Computed values

With a hydrogen-like model (on r²SCAN+rVV10's band mass), we obtain for phosphorus substituting for tellurium (P(Te)) in BeHg2Te3 (No. 36) (remark: a hydrogen-like estimate) an acceptor level above the VBM of 0.02 eV and a trap depth of the deepest defect level, relative to the nearest band edge of 0.02 eV. Calculations on nitratine (NaNO3) (R-3c) with HSE06 yield a computed smallest direct gap of 5.45 eV. With r²SCAN+rVV10, for its lowest face, we obtain for BaLiGe2 (No. 62) a surface energy γ of 0.49 J/m² and a work function Φ of 2.71 eV. Calculations on Ba2TlSbO6 (No. 225) with r2SCAN yield a shear elastic modulus of 66 GPa and an E-modulus of 170 GPa. Calculations on the (100) facet of La2SrTe4 (No. 122) with the study of adsorption in HSE06+D4 (starting from r²SCAN+rVV10's structures) (remark: at this coverage) yield a ΔE_H* (HSE06+D4) of 0.92 eV. Calculations on In2AuNi (No. 164) with r2SCAN yield a formation energy per atom of -0.2 eV per atom. Calculations on the (130) facet of Zr3SiO (No. 63) with r2SCAN yield an E_surf of 1.6 J/m². With r2SCAN, we obtain for Ta11SrSi24 (No. 5) a crystallographic density D_x of 8.53 g/cc, a formation energy with respect to competing phases of 141 meV/atom, an atomization energy per atom of 5.91 eV per atom and a N(E_F) of 0.25 per eV per atom. Calculations on the (110) facet of BaTe3 (No. 113) with r²SCAN+rVV10 yield a semi-local DFT ionization potential (IP) of 3.42 eV and a depth of the conduction band minimum below the vacuum level in semilocal DFT of 2.32 eV. With RPBE, we obtain for the (100) facet of Nb5TiC4 (No. 12) an adsorption energy of CO calculated with the RPBE functional of -3.75 eV. Calculations on Fe2Ge3O8 (No. 96) with r²SCAN+U yield a largest atom-resolved magnetic moment of 3.31 μB, a volume magnetization μ_0M of 0.00 T and a ferromagnetic stabilization energy relative to the lowest competing magnetic order of -13 meV per magnetic atom. With r2SCAN, we obtain for In2IrSm (No. 63) (remark: 4f moments left out) a magnetization M of 0.0 μB/atom.